First-principles data

Within PBE0-D3(BJ)//ωB97X-D3(BJ), the gas-phase dissociative electron attachment e⁻ + LaH(NMe2)2 → La(NMe2)2⁻ + H (remark: not checked against measurements) is found to have a thermochemical threshold energy at 0 K of 2.26 eV.